m-hafnium oxide, yttrium-copper pair (Y_Hf–Cu_i), minimum-energy configuration at every charge state
functional: HSE
remark: not checked against measurements
charge-state +2 relaxation volume, Fermi level pinned to the valence band edge: 13.7 Å3
relaxation volume ΔV_rel of the +2 charge state, Fermi energy at the conduction band edge: 13.8 Å3
change in formation energy per unit tensile biaxial strain in the (001) plane for charge state +2 with the Fermi level at the valence band maximum: -260 meV/%
slope of defect formation energy vs. tensile strain, uniaxial stress along [100], charge +2, Fermi level at the valence band edge: -107 meV/%